Simulation summary

r2SCAN predicts that Ru on the Ni sublattice at the Σ9 (221)[1-10] symmetric tilt GB of CsCl-ordered NiAl (solute replacing Ni at 2.8 Å from the GB plane, coverage of 1 atom per 0.74 nm²) (remark: not checked against measurements) has a ΔE_seg from a substitutional site in bulk NiAl (negative = attractive) of 0.38 eV.